Computed values

| Formula | Space group | System | Theory | Shear modulus [GPa] | Young's modulus [GPa] |
|---|---|---|---|---|---|
| CoNbSn half-Heusler | - | - | r2SCAN | 86 | 220 |
| rhombohedral B$_{2}$MgO$_{2}$Ti$_{2}$ | R$\bar{3}$m | - | PBE | 156 | 374 |
| cubic intermetallic MgMoAl$_{4}$ | F$\bar{4}$3m | - | r2SCAN | 94 | 222 |
| BeB2Se4 | I-4 | - | r2SCAN | 62 | 147 |
| hexagonal BHTi | P6$_{3}$/mmc | - | PBE | 149 | 356 |
| Cu2ZnSnS4 | I-42m | - | r2SCAN | 32 | 84 |
| CrBe2 | P63/mmc | no spin | r2SCAN | 176 | 406 |
| orthorhombic hafnium diphosphide | Pnma | - | r2SCAN+rVV10 | 96 | 234 |
| cubic intermetallic Sc$_{2}$OsRh | Fm$\bar{3}$m | - | r2SCAN | 73 | 192 |
| tetragonal intermetallic VZnAl$_{2}$ | P4/mmm | - | r2SCAN | 88.2 | 216 |
| tetragonal copper nickel oxide CuNi$_{4}$O$_{5}$ | I4/m | - | r2SCAN | 88 | 231 |
| monoclinic yttrium scandium aluminum boride Y$_{3}$Sc$_{2}$Al$_{5}$B$_{20}$ | C2/m | - | r2SCAN | 158 | 370 |